Simulation summary

| compound | case | method | result |
|---|---|---|---|
| the first transition state in the aqueous oxidation of the Ge-Si bond of GeH2(OH)-SiH3 (a cluster model of SiGe) by H2O2 | 3 further explicit waters, etchant at 1 mol/L, multistep oxidation; at this point: Si-O forms and 2 H transfers | B3LYP-D4/C-PCM | d(Ge–Si) for the bond to the leaving group 2.402 angstrom; imaginary frequency magnitude 679 1/cm |
| third TS in the Ge-Si bond-breaking reaction between OH⁻(aq) and the SiGe model cluster Ge(SiH₃)₂F-SiH₃ | 3 further explicit waters, etchant at 1 mol/L, associative path; at this point: H transfer | B3LYP-D4/C-PCM | d(Ge–Si) for the bond to the leaving group 4.085 angstrom; imaginary frequency magnitude 1100 1/cm |
| second transition state in the aqueous cleavage of the Ge-Si bond of Ge(SiH3)(OH)2-SiH3 (a cluster model of SiGe) by HF with HCl | 3 further explicit waters, etchant at 1 mol/L, its parts already together, associative path; at this point: Ge-Si breaks and H transfer | B3LYP-D4/C-PCM | d(Ge–Si) for the bond to the leaving group 2.651 angstrom; imaginary frequency magnitude 913 1/cm |
| the second transition state in the aqueous oxidation of the Ge-Si bond of Ge(OH)2F-SiH3 (a cluster model of SiGe) by HO2⁻ | 3 further explicit waters, etchant at 1 mol/L, multistep oxidation; at this point: Si-O forms and Ge-O breaks | B3LYP-D4/C-PCM | d(Ge–Si) for the bond to the leaving group 2.381 angstrom; imaginary frequency magnitude 84 1/cm |
| the second transition state in the aqueous cleavage of the Ge-Si bond of Ge(OH)3-SiH3 (a cluster model of SiGe) by HF2⁻ | 3 further explicit waters, etchant at 1 mol/L, associative path; at this point: Ge-Si breaks | B3LYP-D4/C-PCM | d(Ge–Si) for the bond to the leaving group 3.662 angstrom; imaginary frequency magnitude 60 1/cm |
| the transition state in the aqueous cleavage of the Ge-Si bond of Ge(SiH3)3-SiH3 (a cluster model of SiGe) by HF | 3 further explicit waters, etchant at 1 mol/L, direct path with no adduct; at this point: Ge-F forms, Ge-Si breaks and 4 H transfers | B3LYP-D4/C-PCM | d(Ge–Si) for the bond to the leaving group 3.325 angstrom; imaginary frequency magnitude 188 1/cm; forming Ge–F bond distance 1.900 angstrom; attack angle relative to the bond to the leaving group 172 degrees |
| third TS in the Ge-Si bond-breaking reaction between OH⁻(aq) and the SiGe model cluster Ge(GeH₃)₂(OH)-SiH₃ | 3 further explicit waters, etchant at 1 mol/L, associative path; at this point: H transfer | B3LYP-D4/C-PCM | d(Ge–Si) for the bond to the leaving group 4.119 angstrom; imaginary frequency magnitude 1191 1/cm |
| second TS in the Ge-Si bond-breaking reaction of the SiGe model cluster Ge(SiH₃)F₂-SiH₃ with HF₂⁻(aq) | 3 further explicit waters, etchant at 1 mol/L, associative path; at this point: Ge-F forms, Ge-O breaks and H transfer | B3LYP-D4/C-PCM | d(Ge–Si) for the bond to the leaving group 2.399 angstrom; imaginary frequency magnitude 40 1/cm; forming Ge–F bond distance 3.110 angstrom; attack angle relative to the bond to the leaving group 70 degrees |
| the third transition state in the aqueous oxidation of the Ge-Si bond of Ge(SiH3)(OH)2-SiH3 (a cluster model of SiGe) by H2O2 with NH3 | 3 further explicit waters, etchant at 1 mol/L, its parts already together, multistep oxidation; at this point: Ge-O forms, Si-O forms and O-O breaks | B3LYP-D4/C-PCM | d(Ge–Si) for the bond to the leaving group 3.569 angstrom; imaginary frequency magnitude 438 1/cm; forming Ge–O bond distance 2.749 angstrom; attack angle relative to the bond to the leaving group 28 degrees |
| second transition state in the aqueous oxidation of the Ge-Si bond of GeH2(SiH3)-SiH3 (a cluster model of SiGe) by H2O2 with F⁻ | 3 further explicit waters, etchant at 1 mol/L, its parts already together, multistep oxidation; at this point: Ge-Si breaks | B3LYP-D4/C-PCM | d(Ge–Si) for the bond to the leaving group 3.913 angstrom; imaginary frequency magnitude 43 1/cm |
| second TS in the aqueous Ge-Si bond-breaking reaction between HF and the GeH(SiH₃)(OH)-SiH₃ cluster model of SiGe | 3 further explicit waters, etchant at 1 mol/L, associative path; at this point: Ge-Si breaks and 2 H transfers | B3LYP-D4/C-PCM | d(Ge–Si) for the bond to the leaving group 3.773 angstrom; imaginary frequency magnitude 750 1/cm |
| the second transition state in the aqueous cleavage of the Ge-Si bond of Ge(SiH3)F2-SiH3 (a cluster model of SiGe) by water | 3 further explicit waters, in pure water, direct path with no adduct; at this point: 2 H transfers | B3LYP-D4/C-PCM | d(Ge–Si) for the bond to the leaving group 4.048 angstrom; imaginary frequency magnitude 258 1/cm |